Simulation summary

## epsilon-Cu3Sn (space group Pmmn), (010)-oriented top face, current lying in the (010) plane and normal to [100], single-crystalline, specularity p = 0, a axis shorter than b
r2SCAN + a Boltzmann size-effect model results
remark: not checked against measurements; its bulk resistivity comes from a calculation that missed its lab check
thin-film resistivity at 295 K (5 nm thick): 18.8 μΩ cm
thin-film resistivity at 295 K (10 nm thick): 13.0 μΩ cm
thin-film resistivity at 295 K (20 nm thick): 9.80 μΩ cm

## Cu2Cd Laves phase (space group P63/mmc), averaged over orientations, single crystal with fully diffuse surfaces
RPBE + a Boltzmann size-effect model results
remark: not checked against measurements; its bulk resistivity comes from a calculation that missed its lab check
thin-film resistivity at 295 K (5 nm thick): 16.5 μΩ cm
thin-film resistivity at 295 K (10 nm thick): 12.1 μΩ cm
thin-film resistivity at 295 K (20 nm thick): 9.68 μΩ cm
thin-film resistivity at 295 K (50 nm thick): 8.18 μΩ cm

## cuprostibite (Cu2Sb), no grain boundaries, completely diffuse surface scattering, orientation average
RPBE + a Boltzmann size-effect model results
remark: not checked against measurements; its bulk resistivity comes from a calculation that missed its lab check
thin-film resistivity at 295 K (5 nm thick): 23.2 μΩ cm
thin-film resistivity at 295 K (10 nm thick): 17.8 μΩ cm
thin-film resistivity at 295 K (20 nm thick): 14.9 μΩ cm
thin-film resistivity at 295 K (50 nm thick): 13.2 μΩ cm

## CaNi2Si2 (space group I4/mmm), (111)-oriented single crystal, current direction [1-10], completely diffuse boundary scattering at the surfaces
r2SCAN + a Boltzmann size-effect model results
remark: not checked against measurements; its bulk resistivity comes from a calculation that missed its lab check
thin-film resistivity at 295 K (5 nm thick): 21.2 μΩ cm
thin-film resistivity at 295 K (10 nm thick): 17.3 μΩ cm
thin-film resistivity at 295 K (20 nm thick): 15.4 μΩ cm

## CsCl-type RuGa, no grain boundaries, completely diffuse surface scattering, orientation average
RPBE + a Boltzmann size-effect model results
remark: not checked against measurements; its bulk resistivity comes from a calculation that missed its lab check
thin-film resistivity at 295 K (5 nm thick): 19.2 μΩ cm
thin-film resistivity at 295 K (10 nm thick): 16.1 μΩ cm
thin-film resistivity at 295 K (20 nm thick): 14.5 μΩ cm
thin-film resistivity at 295 K (50 nm thick): 13.7 μΩ cm

## AuAl (space group P21/m), (011)-oriented single crystal, current direction [100], completely diffuse boundary scattering at the surfaces
r2SCAN + a Boltzmann size-effect model results
remark: not checked against measurements; its bulk resistivity comes from a calculation that missed its lab check
thin-film resistivity at 295 K (5 nm thick): 30.5 μΩ cm
thin-film resistivity at 295 K (10 nm thick): 24.9 μΩ cm
thin-film resistivity at 295 K (20 nm thick): 21.7 μΩ cm

## 211 MAX phase Nb2AlC, (10-11) single crystal, in-plane transport perpendicular to [-12-10], fully diffuse surface scattering (p = 0)
r2SCAN + a Boltzmann size-effect model results
remark: not checked against measurements; its bulk resistivity comes from a calculation that missed its lab check
thin-film resistivity at 295 K (5 nm thick): 102 μΩ cm
thin-film resistivity at 295 K (10 nm thick): 80.7 μΩ cm
thin-film resistivity at 295 K (20 nm thick): 68.8 μΩ cm

## NbRh3 (space group Pm-3m), (110) top surface, current along [001], single crystal with fully diffuse surfaces
r2SCAN + a Boltzmann size-effect model results
remark: not checked against measurements; its bulk resistivity comes from a calculation that missed its lab check
thin-film resistivity at 295 K (5 nm thick): 16.5 μΩ cm
thin-film resistivity at 295 K (10 nm thick): 12.8 μΩ cm
thin-film resistivity at 295 K (20 nm thick): 10.7 μΩ cm

## NbAu2 (space group P6/mmm), (0001) single crystal, in-plane transport perpendicular to [11-20], fully diffuse surface scattering (p = 0)
PBEsol + a Boltzmann size-effect model results
remark: not checked against measurements; its bulk resistivity comes from a calculation that missed its lab check; the phonons aren't converged; the lattice has imaginary phonons at 295 K in one or more functionals
thin-film resistivity at 295 K (5 nm thick): 47.4 μΩ cm
thin-film resistivity at 295 K (10 nm thick): 36.7 μΩ cm
thin-film resistivity at 295 K (20 nm thick): 30.5 μΩ cm

## Ta2Si (space group I4/mcm), (101) single crystal, in-plane transport perpendicular to [11-1], fully diffuse surface scattering (p = 0)
r2SCAN + a Boltzmann size-effect model results
remark: not checked against measurements; its bulk resistivity comes from a calculation that missed its lab check
thin-film resistivity at 295 K (5 nm thick): 57.9 μΩ cm
thin-film resistivity at 295 K (10 nm thick): 49.3 μΩ cm
thin-film resistivity at 295 K (20 nm thick): 44.7 μΩ cm

## MoPt2 (space group Immm), (010) top surface, current along [100], single crystal with fully diffuse surfaces
PBEsol + a Boltzmann size-effect model results
remark: not checked against measurements; its bulk resistivity comes from a calculation that missed its lab check; the lattice has imaginary phonons at 295 K in one or more functionals
thin-film resistivity at 295 K (5 nm thick): 12.7 μΩ cm
thin-film resistivity at 295 K (10 nm thick): 10.5 μΩ cm
thin-film resistivity at 295 K (20 nm thick): 9.40 μΩ cm

## LiAg2Al (space group Fm-3m), no grain boundaries, completely diffuse surface scattering, orientation average
r2SCAN + a Boltzmann size-effect model results
remark: not checked against measurements; its bulk resistivity comes from a calculation that missed its lab check
thin-film resistivity at 295 K (5 nm thick): 12.5 μΩ cm
thin-film resistivity at 295 K (10 nm thick): 8.85 μΩ cm
thin-film resistivity at 295 K (20 nm thick): 6.80 μΩ cm
thin-film resistivity at 295 K (50 nm thick): 5.50 μΩ cm